DFT results

MgAl3 (Cmmm), Zn substituting for Mg, 1 in 8
functional: PBEsol
lattice parameter a: 5.817 Å
cell parameter along the b axis: 8.136 Å
unit-cell edge length c: 2.923 Å
average distance from the impurity site to the 12 nearest atoms: 2.863 Å
volume change per atom: -1.216 %

Ga3Al2P3As2 (R3m)
functional: LDA
calculated lowest direct bandgap: 1.195 eV